First-principles data

When the etch step (*N)2(*NH)SiCl + H2O(g) → (*N)(*NH)SiCl(OH) + *NH (H2O breaking the Si-N back bond (to *N)) on β-phase Si3N4 (0001) surface functionalized with chlorine at 6.0 atoms/nm² and NH at 6.0 groups/nm² (cell area 1.50 nm²) is calculated with transition-state theory on r2SCAN+rVV10 (remark: this method missed its lab check on barriers), the log10 reaction rate (s⁻¹ per free site, from gas, 1 Torr, 25 °C) is -33.4, the log10 reaction rate (s⁻¹ per free site, from gas, 1 Torr, 250 °C) is -18.3, the log10 reaction rate (s⁻¹ per free site, from gas, 1 Torr, 600 °C) is -10.2, the log₁₀[k(25 °C)/s⁻¹] for reaction from the adsorbed complex is -27.8 and the log₁₀[k(250 °C)/s⁻¹] for reaction from the adsorbed complex is -12.0.
We ran transition-state theory on HSE06-D3(BJ)//r2SCAN+rVV10 with a ωB97M-V cluster correction on the etch step (*Ge)3Ge(OCH3) + H2O(g) → (*Ge)2Ge(OCH3)(OH) + *GeH (H2O breaking the Ge-Ge back bond) on Ge(111), with one H on each top Ge atom (1.25 nm² cell) (remark: r2SCAN+rVV10 missed its lab check on barriers) and found that its log10 reaction rate (s⁻¹ per free site, from gas, 1 Torr, 25 °C) is -29.6, its log10 reaction rate (s⁻¹ per free site, from gas, 1 Torr, 250 °C) is -15.8, its log10 reaction rate (s⁻¹ per free site, from gas, 1 Torr, 600 °C) is -8.4, its log₁₀[k(25 °C)/s⁻¹] for reaction from the adsorbed complex is -25.3, its log₁₀[k(250 °C)/s⁻¹] for reaction from the adsorbed complex is -9.6 and its log₁₀[k(600 °C)/s⁻¹] for reaction from the adsorbed complex is -1.2.
When the etch step (*O)Si(OH)3 + H2O(g) → *OH + Si(OH)4(g) (H2O breaking the last Si-O back bond; once the site has reacted with 2 H2O) on α-cristobalite SiO2(101) with 4.9 NH2 per nm² (1.63 nm² cell) is calculated with transition-state theory on HSE06-D3(BJ)//r2SCAN+rVV10 with a CCSD(T) cluster correction (remark: r2SCAN+rVV10 missed its lab check on barriers; a lower path may exist; the surface is metastable, as it has a lower form), the log10 reaction rate (s⁻¹ per free site, from gas, 1 Torr, 25 °C) is -20.4, the log10 reaction rate (s⁻¹ per free site, from gas, 1 Torr, 250 °C) is -11.3, the log10 reaction rate (s⁻¹ per free site, from gas, 1 Torr, 600 °C) is -6.3, the log₁₀[k(25 °C)/s⁻¹] for reaction from the adsorbed complex is -17.9, the log₁₀[k(250 °C)/s⁻¹] for reaction from the adsorbed complex is -4.9 and the log₁₀[k(600 °C)/s⁻¹] for reaction from the adsorbed complex is 2.0.
When the etch step (*Si)Si(OH)3 + H2O2(g) → *Si(OH) + Si(OH)4(g) (H2O2 breaking the last Si-Si back bond; once the site has reacted with 2 H2O) on slab of Si(110) whose top-layer atoms are each capped with one H (cell area 1.25 nm²) is calculated with transition-state theory on HSE06-D3(BJ)//r2SCAN+rVV10 with a ωB97M-V cluster correction (remark: r2SCAN+rVV10 missed its lab check on barriers; a lower path may exist), the log10 reaction rate (s⁻¹ per free site, from gas, 1 Torr, 25 °C) is -13.9, the log10 reaction rate (s⁻¹ per free site, from gas, 1 Torr, 250 °C) is -7.6, the log10 reaction rate (s⁻¹ per free site, from gas, 1 Torr, 600 °C) is -4.0, the log₁₀[k(25 °C)/s⁻¹] for reaction from the adsorbed complex is -10.5, the log₁₀[k(250 °C)/s⁻¹] for reaction from the adsorbed complex is -1.1 and the log₁₀[k(600 °C)/s⁻¹] for reaction from the adsorbed complex is 4.0.